Calculated properties

* (010) CaCdO<sub>8</sub>S<sub>2</sub> surface (space group Amm2), t<sub>film</sub> = 10.4 Å: PBEsol mean NN distance 1.623 Å, film thickness measured between the outermost atomic centers 9.300 Å, shortest interatomic distance 1.464 Å
* (100) orthorhombic Ag<sub>3</sub>Sn surface, t<sub>film</sub> = 9.8 Å: PBE mean NN distance 2.963 Å, film thickness measured between the outermost atomic centers 7.405 Å, shortest interatomic distance 2.941 Å
* (001) AsNa<sub>3</sub>S<sub>4</sub> surface (space group I-43m), t<sub>film</sub> = 10.5 Å: PBEsol mean NN distance 2.435 Å, film thickness measured between the outermost atomic centers 9.587 Å, shortest interatomic distance 2.177 Å
* (001) Al<sub>4</sub>CoLa surface (space group Pmma), t<sub>film</sub> = 13.8 Å: PBEsol mean NN distance 2.538 Å, film thickness measured between the outermost atomic centers 12.12 Å, shortest interatomic distance 2.279 Å
* (010) ordered Ge<sub>0.5</sub>Si<sub>0.5</sub>P surface (space group Cm), t<sub>film</sub> = 3.5 Å: PBEsol mean NN distance 2.228 Å, film thickness measured between the outermost atomic centers 2.053 Å, shortest interatomic distance 2.137 Å
* (001) CoFe surface (space group Cmme), t<sub>film</sub> = 7.9 Å: PBEsol mean NN distance 2.369 Å, film thickness measured between the outermost atomic centers 5.821 Å, shortest interatomic distance 2.369 Å
* (010) AgK<sub>2</sub>S<sub>4</sub>Ta surface (space group Fddd), t<sub>film</sub> = 13.5 Å: PBE mean NN distance 2.562 Å, film thickness measured between the outermost atomic centers 12.28 Å, shortest interatomic distance 2.287 Å
* InSb, (110) film, about 9 Å thick, with As for the outermost Sb: PBE mean NN distance 2.744 Å, height difference Δz between the highest and lowest atoms 7.143 Å, distance from a substituted site to the nearest host atom in the film 2.687 Å
* PbCd2S3 (space group Imm2), (100) surface, 4.2 Å film: PBEsol mean NN distance 2.482 Å, film thickness measured between the outermost atomic centers 2.974 Å, shortest interatomic distance 2.438 Å
* ordered In<sub>0.5</sub>Ga<sub>0.5</sub>S (space group R3m), ultrathin sheet, N = 2 layers: PBE+D3(BJ) mean NN distance 2.447 Å, height difference Δz between the highest and lowest atoms 12.86 Å, average spacing between neighboring layers 7.918 Å
* (010) ordered W<sub>0.5</sub>Mo<sub>0.5</sub> surface (space group Cmmm), t<sub>film</sub> = 9.0 Å: PBE mean NN distance 2.682 Å, film thickness measured between the outermost atomic centers 6.584 Å, shortest interatomic distance 2.678 Å
* (110) body-centered cubic Ta surface, t<sub>film</sub> = 9.3 Å: r2SCAN mean NN distance 2.778 Å, film thickness measured between the outermost atomic centers 6.797 Å, shortest interatomic distance 2.778 Å
* ε-GaTe (space group P-6m2), ultrathin sheet, 1-layer: r2SCAN+D3(BJ) mean NN distance 2.546 Å, height difference Δz between the highest and lowest atoms 4.949 Å, length of lattice vector a 4.068 Å
* (100) CaN<sub>2</sub> surface (space group I4/mmm), t<sub>film</sub> = 5.3 Å: PBEsol mean NN distance 1.616 Å, film thickness measured between the outermost atomic centers 3.781 Å, shortest interatomic distance 1.197 Å
* (11-20) ordered ZnS<sub>0.2</sub>Se<sub>0.8</sub> surface (space group R3m), t<sub>film</sub> = 6.0 Å: PBE mean NN distance 2.395 Å, film thickness measured between the outermost atomic centers 4.377 Å, shortest interatomic distance 2.282 Å
* Ti, (0001) thin film, about 12 Å thick, with niobium in place of the outermost titanium: PBEsol mean NN distance 2.620 Å, height difference Δz between the highest and lowest atoms 10.81 Å, distance from a substituted site to the nearest host atom in the film 2.604 Å
* O1-CoO<sub>2</sub>, ultrathin sheet, N = 2 layers: r2SCAN+D3(BJ) mean NN distance 1.857 Å, height difference Δz between the highest and lowest atoms 6.210 Å, average spacing between neighboring layers 4.340 Å
* tetragonal WSi2 (space group I4/mmm), (100) surface, 8.1 Å film: PBE mean NN distance 2.564 Å, film thickness measured between the outermost atomic centers 6.394 Å, shortest interatomic distance 2.525 Å
* S<sub>8</sub>TaW<sub>3</sub> (space group Cm), ultrathin sheet, N = 2 layers: PBE+D3(BJ) mean NN distance 2.412 Å, height difference Δz between the highest and lowest atoms 9.123 Å, average spacing between neighboring layers 5.948 Å
* Cu3Si, (100) film, about 7 Å thick, with Ag for the outermost Cu: PBEsol mean NN distance 2.482 Å, height difference Δz between the highest and lowest atoms 6.454 Å, distance from a substituted site to the nearest host atom in the film 2.467 Å
* (10-10) NZr surface (space group P6<sub>3</sub>/mmc), t<sub>film</sub> = 11.1 Å: PBE mean NN distance 2.255 Å, film thickness measured between the outermost atomic centers 9.691 Å, shortest interatomic distance 2.208 Å
* (001) MgO surface (space group Fm-3m), t<sub>film</sub> = 8.4 Å: r2SCAN mean NN distance 2.090 Å, film thickness measured between the outermost atomic centers 6.345 Å, shortest interatomic distance 2.082 Å
* (101) θ-Al<sub>2</sub>Cu surface, t<sub>film</sub> = 7.5 Å: PBEsol mean NN distance 2.490 Å, film thickness measured between the outermost atomic centers 6.203 Å, shortest interatomic distance 2.433 Å
* (001) Al<sub>4</sub>O<sub>8</sub>Si surface (space group C2/m), t<sub>film</sub> = 14.8 Å: PBE mean NN distance 1.779 Å, film thickness measured between the outermost atomic centers 14.15 Å, shortest interatomic distance 1.733 Å
* (10-10) NW surface (space group P6<sub>3</sub>mc), t<sub>film</sub> = 7.5 Å: PBEsol mean NN distance 1.972 Å, film thickness measured between the outermost atomic centers 5.926 Å, shortest interatomic distance 1.917 Å
* (110) fluorite-type CoSi<sub>2</sub> surface, t<sub>film</sub> = 5.6 Å: PBEsol mean NN distance 2.278 Å, film thickness measured between the outermost atomic centers 3.776 Å, shortest interatomic distance 2.263 Å
* (010) Al<sub>5</sub>As<sub>3</sub>InP<sub>3</sub> surface (space group Cm), t<sub>film</sub> = 6.0 Å: PBEsol mean NN distance 2.391 Å, film thickness measured between the outermost atomic centers 4.822 Å, shortest interatomic distance 2.339 Å
* As<sub>4</sub>I<sub>3</sub>P<sub>3</sub> (space group Cm), ultrathin sheet, N = 4 layers: PBE+D3(BJ) mean NN distance 2.463 Å, height difference Δz between the highest and lowest atoms 27.18 Å, average spacing between neighboring layers 7.152 Å
* (010) Ge<sub>2</sub>IrNi surface (space group P2<sub>1</sub>/m), t<sub>film</sub> = 3.6 Å: PBEsol mean NN distance 2.352 Å, film thickness measured between the outermost atomic centers 3.023 Å, shortest interatomic distance 2.309 Å
* TiSiC2 (space group P63mc), (11-20) surface, 8.1 Å film: PBEsol mean NN distance 1.883 Å, film thickness measured between the outermost atomic centers 6.699 Å, shortest interatomic distance 1.800 Å
* (100) ferroelectric orthorhombic O<sub>2</sub>Zr surface, t<sub>film</sub> = 8.0 Å: PBE mean NN distance 2.017 Å, film thickness measured between the outermost atomic centers 7.382 Å, shortest interatomic distance 1.988 Å
* AlPdZn, (110) thin film, about 8 Å thick, with silver in place of the outermost zinc: PBEsol mean NN distance 2.512 Å, height difference Δz between the highest and lowest atoms 6.563 Å, distance from a substituted site to the nearest host atom in the film 2.643 Å